Computed values

When IrCo2AgAl4 (space group R-3m) is calculated with LDA, the density of states within about 0.2 eV of the Fermi level is 0.623 states/eV per atom.
When Mn (space group P63/mmc) (at 10 GPa, started as P63/mmc) is calculated with PBEsol, the density of states within about 0.2 eV of the Fermi level is 1.293 states/eV per atom.
When Mn6GaGe (space group No. 123) ((100) plane strained biaxially by +2%) is calculated with HSE06, the density of states within about 0.2 eV of the Fermi level is 0.344 states/eV per atom, the spin polarisation near the Fermi level is 13.73 % and the largest spin moment on one atom is 4.545 μB.
We ran PBEsol on In4Bi (space group No. 64) (remark: doubtful) and found that its density of states within about 0.2 eV of the Fermi level is 0.439 states/eV per atom.